First-principles data

The Bi_In defect in antiperovskite La3InO (space group Pm-3m, no. 221) (1 of 8 replaced) was studied in r2SCAN+SOC (remark: doubtful), where its ΔE_sub equals -0.24 eV.

Within LDA, CaRu2GeAs (space group I4mm, no. 107) (remark: doubtful: it includes the strain energy of another functional's geometry) is found to have a formation energy from the elements of -0.60 eV/atom.

Within PET-OMat-S (machine-learned potential), MnPt7Si2(1 0 0) (space group I4/mmm, no. 139) (3.9 Å thick) (remark: not the ground state) is found to have a γ_surf of 1.71 J/m^2.

Within MACE-MPA-0 (machine-learned potential), Zr2TiGeO8(1 0 0) (space group Cmmm, no. 65) (9.9 Å thick) is found to have a γ_surf of 0.72 J/m^2.

MgP4 (magnesium tetraphosphide) (space group P21/c, no. 14) was studied in r2SCAN, where its formation energy from the elements equals -0.40 eV/atom.

Within r2SCAN, CoRhF6(11-20) (space group R-3, no. 148) (9.9 Å thick) is found to have a mean nearest-neighbour distance of 1.892 Å, a film thickness measured between the outermost atomic centers of 10.35 Å and a shortest nearest-neighbor distance of 1.723 Å.

The (010) surface of AgAuS2 (space group C2/m) (7.2 Å film) was studied in HISS (remark: doubtful: it includes the strain energy of another functional's geometry), where its γ_surf equals 1.23 J/m^2.

Within LDA, TiVSi4(0 0 1) (space group C2/m, no. 12) (7.1 Å thick) is found to have an E_vac − EF of 4.63 eV.

Within r2SCAN, CsK3Ac4Cl16 (space group R-3m, no. 166) (remark: doubtful) is found to have a hole eff. mass (directional harmonic avg.) of 6.098 m0.

Within PBEsol+SOC, FeCoAl2(1 1 0) (space group Fm-3m, no. 225) (4.0 Å thick) is found to have a γ_surf of 2.34 J/m^2.

Mn4SnO8 (space group C2/m) was studied in PBEsol+DMFT (remark: not the ground state), where its max. long-lived d moment (PM state) equals 3.916 Bohr magnetons and its largest instantaneous d-shell moment m_inst equals 3.994 Bohr magnetons.

The (001) surface of NaP (space group P212121) (10.0 Å film) was studied in LDA, where its ionization potential equals 2.84 eV.

LaScPd2Ga2(10-10) (space group P-3m1, no. 164) (11.5 Å thick) was studied in PBEsol (remark: doubtful), where its density of states within about 0.2 eV of the Fermi energy equals 0.808 states/eV per atom.

Within r2SCAN, Rb2NaMnO4(0 1 0) (space group P21/m, no. 11) (5.9 Å thick) is found to have a maximum site-projected spin moment of 1.548 Bohr magnetons.

Within HSE06, Ca2Pt3AlSi4 (space group C222, no. 21) is found to have a density of states within about 0.4 eV of the Fermi energy of 0.288 states/eV per atom.

Within vdW-DF3-opt2, Cr8Ru (space group I4/mmm, no. 139) is found to have a density of states within about 0.4 eV of the Fermi energy of 1.002 states/eV per atom.